Calculated properties

formula & case & theory & remark & shift of the vacuum level by the adsorbate (relative to the adsorbate-free surface) [eV] \\
\hline
α-cristobalite SiO$_{2}$(101) with 4.9 Q³ silanols/nm² & adsorbed product of the step O-Hf(NEtMe)3* + MeNH2 → O-Hf(NHMe)(NEtMe)2* + HNEtMe (earlier: Hf(NEtMe)4 binds at O-H and loses NEtMe as HNEtMe), surface concentration Γ = 0.61 nm⁻² & r2SCAN on r2SCAN+rVV10 geometries & the product may have lower forms & -0.46 \\